{"compound": "amorphous Al₂O₃ with 7.2 OH/nm²", "system": "reaction [C2H3O2]* + MoCp2H2 → H* + [C2H3O2]MoH(C5H5)2* (MoCp2H2 = bis(cyclopentadienyl)dihydridomolybdenum) at a full inhibitor layer of acetic acid (bound by AcOH + OH* → C2H3O2* + H2O; 5.4 per nm²), less one molecule per cell,, 1.11 nm² cell", "method": "ωB97M-V//r²SCAN+rVV10", "remark": "not checked against measurements; one patch of a glass that a learned potential made; the reference layer relaxed to a lower form; the slab has a lower form", "energy of the adsorbed products relative to the separated reactants [eV]": 1.06}
{"compound": "clean Ru(0001)", "system": "C atom (bonded to 3 H and N; one of 8 alike) of intact adsorbed Ti(NMe2)4, coverage 0.99 per nm²", "method": "PBEsol ΔSCF on r²SCAN+rVV10 geometries", "remark": "not checked against measurements", "C 1s BE shift vs. C bonded to 3 H and N in Ti(NMe2)4(g) (adsorbate-free surface WF added) [eV]": -0.37}
{"compound": "N interstitial at the Σ9 (221)/[11̄0] symmetric tilt GB in CsCl-type RuAl", "system": "one solute atom per 0.80 nm²", "method": "r2SCAN", "remark": "not checked against measurements", "segregation energy for the energetically preferred site, interstitial solute in bulk RuAl as reference (negative = stable segregation) [eV]": -0.64}
{"compound": "gaseous HfCp2(NH2)", "system": "name: amidobis(cyclopentadienyl)hafnium", "method": "ωB97X-D3(BJ)", "shortest centre–ligand Hf–C bond distance [angstrom]": 2.467, "longest Hf–C distance from the central atom to a ligand [angstrom]": 2.506, "internuclear separation R(Hf–N) [angstrom]": 2.066, "∠Cp–Hf–Cp [degrees]": 140, "∠Cp–Hf–N [degrees]": 110}
{"compound": "amorphous SiO2 with 4.1 OH per nm²", "system": "C atom (in C2H2; bonded to H and C, and to Si of the surface) of reacted C2H2 (inserted into a surface Si-O bond), coverage 0.69 per nm²", "method": "PBEsol ΔSCF on r²SCAN+rVV10 geometries", "remark": "not checked against measurements; one small patch, and a learned potential made the glass; the surface is metastable, as it has a lower form; other products may be lower", "C 1s core-level shift (CLS) referenced to the C with H and C as bonded neighbors in isolated gas-phase C₂H₂ [eV]": -1.46}
{"compound": "the gas-phase dissociative electron attachment e⁻ + Bi(SiH3)2 → Bi(SiH3)⁻ + SiH3", "method": "CCSD(T)//ωB97X-D3(BJ)", "remark": "not checked against measurements", "thermodynamic energy threshold E_thr at 0 K [eV]": 0.30}
{"compound": "layered hexagonal (held flat) Al0.75Sc0.25N with Zn on 8.33% of the cation sites and O on 8.33% of the anion sites", "system": "stress-free, one quasi-random Al32Sc12Zn4N44O4 cell", "method": "r²SCAN+rVV10", "CN_eff(N)": 4.5, "d_mean(N), bond length [angstrom]": 1.994, "CN_eff(O)": 4.2, "d_mean(O), bond length [angstrom]": 2.035}
{"compound": "a Si dangling bond (backed by three Si) near the interface of Al2O3 on Si(001)", "system": "0.9 Å into the Si from interface 1, the upper (001) face of Si against Al2O3, total charge 0, reaction: Si-H + H′2 → Si-H′ + HH′", "method": "RPBE", "remark": "one path at one site in one model; more than one step, with one saddle converged; the same calculation in HSE06 missed its lab check", "energy of the activated complex (ref. charge-neutral passivated site alone and free H₂) [eV]": 2.19}
{"compound": "amorphous InGaZnO4 of low density (5.24 g/cm³)", "system": "In atom (bonded to 5 O at 2.03 to 2.54 Å), defect-free, quenched sample 8", "method": "r²SCAN with semicore states", "remark": "such values missed their lab check, which had only other elements; a learned potential made the glass", "quadrupole coupling constant C_Q of ¹¹⁵In [MHz]": -286}
{"compound": "amorphous Al2O3 on β-Ga2O3(-201)", "system": "O atom (bonded to 1 H at 1.07 Å and 3 Ga at 1.92 to 2.09 Å; bonded to the added H; 3.7 Å into the β-Ga2O3 from the interface) at an O vacancy with added H (charge +3; 4.6 Å into the β-Ga2O3 from the interface) in a stack", "method": "HSE06 ΔSCF", "remark": "atoms' shifts narrowly missed their lab check; one small model of the interface; the glass has partly ordered; includes a wider rearrangement of the stack; atoms move off their sites; the passivant doesn't stay bonded at the defect", "core-level O 1s binding-energy shift (relative to the mean line inside the β-Ga2O3 without the defect) [eV]": 2.49}
{"compound": "Al(CH₃)Cl₂ adsorbed on the Rh(111) surface", "method": "r²SCAN+rVV10//rev-vdW-DF2", "remark": "the same calculation in rev-vdW-DF2 missed its lab check on binding energies; the slab's lower magnetic state isn't used", "adsorption free energy in the harmonic approximation at 200 °C and 10 Pa [eV]": -1.14, "adsorption free energy in the harmonic approximation at 300 °C and 10 Pa [eV]": -0.88, "adsorption free energy in the harmonic approximation at 400 °C and 10 Pa [eV]": -0.62}
{"compound": "gaseous GeH2(OMe2)", "system": "name: (dimethyl ether)dihydridogermanium", "method": "ωB97M-V//ωB97X-D3(BJ)", "remark": "not checked against measurements", "VIE [eV]": 8.07, "ionization energy (adiabatic) [eV]": 7.35, "electron affinity (adiabatic, anion in loosely held pieces) [eV]": 0.56, "anion vertical detachment energy (anion consists of loosely bound fragments) [eV]": 1.23}